Calculations on the (110) facet of Mg₂V₂O₇ (magnesium pyrovanadate) (#12) (15.1-Å-thick slab) with r²SCAN+D3(BJ) yield an IP of 7.80 eV.

With DFT-HSE06, we obtain for the orthorhombic GdO₃V(100) surface (5.6-Å-thick slab) (remark: not the ground state) an IP of 4.26 eV.

With DFT-PBEsol, we obtain for the (100) facet of barium strontium iron oxide Ba₂SrFeO₆ (#87) (5.9-Å-thick slab) an IP of 3.96 eV.

Calculations on the (100) surface of TiGeO4 (C2/m) (4.7 Å film) with DFT-HSE06 yield an IP of 7.31 eV.